Simulation summary

uncovered Ni(100) surface, etch step CH3F(g) → CH3 (on 2 Ni) + F (on 2 Ni) (CH3F breaking its C-F bond), cell area 0.96 nm² by r2SCAN+rVV10 => F-C separation at the saddle point (bond broken in the reaction) 1.96 Å, lower bound on the magnitude of the transition-state imaginary frequency 517 cm⁻¹
clean GaP(110), etch step CF4(g) → CF3 (near the surface, with no covalent bond to it) + F (on 1 Ga) (CF4 breaking its C-F bond), cell area 1.25 nm² by r2SCAN+rVV10 => F-C separation at the saddle point (bond broken in the reaction) 2.20 Å, lower bound on the magnitude of the transition-state imaginary frequency 181 cm⁻¹